TaTi3C2 in R-3m | MACE-MPA-0 (machine-learned potential) | ΔE_f -0.66 eV/atom
Co3Ru2 in C2/m | HSE06 | density of electronic states g(E) within roughly 0.4 eV on either side of the Fermi level 0.436 states/eV per atom | spin polarisation of the electronic states near the Fermi level -1.72 % | maximum atom-resolved spin moment 2.222 μ_B
CuKO in I4/mmm | HISS | computed band gap E_g 3.45 eV
Zr3S4Te2 in P3m1 | LDA (remark: doubtful: it includes the strain energy of another functional's geometry) | ΔE_f -1.40 eV/atom
BeZnS2 in P-4m2 | rSCAN | hole conductivity effective mass (directional harmonic mean) 0.462 m_e
Sn2PbCd3S6 in Pm | HSE06 | ΔE_f -0.53 eV/atom
ScGaN2 in Pmc21, on the lattice of ScAlN2 | HSE06 | computed minimum direct band gap 2.706 eV
InAuMg in F-43m | MS2 | mean atomic volume 22.1 Å³/atom
Ga2S2Te in I4_1md, +0.75% (110) biaxial strain | r2SCAN | mean atomic volume 26.3 Å³/atom
CuSr2O2Se in P4/mmm | HSE06 | computed band gap E_g 0.00 eV
AgRu in Pm-3m | PBEsol+DMFT | maximum dynamically screened moment of a d shell in the paramagnetic state 0.523 μ_B | maximum short-time (τ = 0) d-shell moment 1.695 μ_B | mass enhancement m*/m 1.503
In3NPSb in P3m1 | PBEsol | ΔE_f 0.15 eV/atom
Cu2BaTe2 in P-3m1 | BEEF-vdW | minimum optical phonon frequency ω_min at the Γ point (imaginary modes negative) 35.83 cm-1
Nb3Se in Pm-3n | r2SCAN (remark: without LO-TO splitting) | highest phonon wavenumber at q = 0 (without LO–TO splitting) 269 cm-1
HfTi2Te6 in P-31m | HSE06+D3(BJ) | ΔE_f -0.87 eV/atom
Cu2RuNb in P4/mmm | HSE06 | ΔE_f -0.02 eV/atom
beryllium phosphide in P6_3/mmc | PBEsol | mean atomic volume 13.4 Å³/atom
HfNF in R-3m | HSE06 | mean atomic volume 11.6 Å³/atom
AlAg2Sr in R-3m | r²SCAN+SOC | computed band gap E_g 0.00 eV
ordered ScAgAl0.5Ga0.5 in Amm2 | PBEsol (remark: doubtful: the cell and its end members may not have kept one structure) | mixing enthalpy with respect to P-6m2 ScAgGa and P-6m2 ScAgAl -1.314 meV/atom
L12 Fe3Ga in Pm-3m, +2% biaxial strain in the (001) plane | HSE06 | minimum optical phonon frequency ω_min at the Γ point (imaginary modes negative) 189.5 cm-1
AgPtIn2 in P4/mmm | r2SCAN | minimum optical phonon frequency ω_min at the Γ point (imaginary modes negative) 58.47 cm-1
YScSe2 in P4/mmm | HSE06 | elastic tensor component C13 27.67 GPa | elastic tensor component C33 199.6 GPa | elastic tensor component C44 17.26 GPa | Poisson's ratio ν_H in the Hill approximation 0.321 | longitudinal sound speed in the polycrystalline material 4.922 km/s | transverse acoustic velocity v_T in polycrystalline form 2.527 km/s
Pd2P4SO11 in P2 | r2SCAN | theoretical density 3.449 g/cc | mean nearest-neighbor separation 1.604 Å | lattice constant a 4.482 Å | lattice constant b 4.639 Å | c-axis lattice parameter 12.62 Å | ∠(a, c) of the conventional cell 91.38 deg